Simulation summary

Crystal & Functional & Remark & Electron injection barrier [eV] & Hole injection barrier [eV] \\
\hline
NbPtSi on Si(110) & r2SCAN with HSE06 band edges & this method failed its lab check & 0.74 & 0.38 \\
Pnma IrGe(001)/Cm InGa$_3$N$_4$(010) [wurtzite (11-20)] & r2SCAN+rVV10 with HSE06 band edges & this method failed a lab check: a barrier's change between two metals on one substrate & 0.64 & 1.55 \\